First-principles data

bare monoclinic HfO2(-111), surface Hf atom (bonded to 6 O, and to N of the adsorbate; 0.8 Å below the adsorbate-free surface's top heavy atom; one of 2 alike) beside intact adsorbed Hf(NEtMe)4, coverage 0.76 per nm²
functional: r²SCAN ΔSCF on r²SCAN+rVV10 geometries
remark: its lab check passed, but had no case like this; its calibration, in a metal, may not carry over; less sure for a transition metal in a compound
Hf 4f7/2 binding energy (referenced to the vacuum level of the adsorbate-free surface, calibrated to one measured line): 21.32 eV